{"formula": "isolated Si⁰–P⁰ atom pair", "case": "lowest electronic state found, relative to the separated-atom limit", "xc": "scalar-relativistic LDA", "remark": "not checked against measurements", "potential energy of interaction with the atoms 0.9 Å apart [eV]": 81.24, "potential energy of interaction with the atoms 1 Å apart [eV]": 54.60, "potential energy of interaction with the atoms 1.1 Å apart [eV]": 36.16, "potential energy of interaction with the atoms 1.2 Å apart [eV]": 22.73, "potential energy of interaction with the atoms 1.3 Å apart [eV]": 12.97, "potential energy of interaction with the atoms 1.4 Å apart [eV]": 6.120}
{"formula": "Al_4 cluster on low-cristobalite SiO2(101) with 4.9 single silanol groups per square nanometre", "case": "lowest-energy isomer identified, without surface reaction", "xc": "DFT-PBEsol", "remark": "the same calculation in r2SCAN+rVV10 missed its lab check; rests on an intact structure that is metastable against reacting with the surface", "cluster binding energy per atom vs. separated adatoms on the surface (positive = bound) [eV]": 1.19, "ΔE per atom relative to bulk metal [eV]": 1.82, "average energy per atom needed to remove all atoms of the cluster from the surface to vacuum as free atoms [eV]": 1.99, "fragmentation energy, N → 2 + 2 atoms, both fragments adsorbed [eV]": 2.93}